r2SCAN meta-GGA predicts that the (10-11) facet of YMn6Sn6 (Y166) (space group P6/mmm) has a surface energy γ of 0.90 J/m².

r2SCAN meta-GGA predicts that a (11-1)-oriented S1 Sc6 Te2 surface (space group P21/c) has a surface energy γ of 0.99 J/m².

r2SCAN meta-GGA predicts that the (121) surface of Ba3Cu4As4 (space group Immm) has a surface energy γ of 0.48 J/m².

r2SCAN+rVV10 gives a (0001)-oriented Bi3 S4 surface (space group R-3m) a surface energy γ of 0.15 J/m².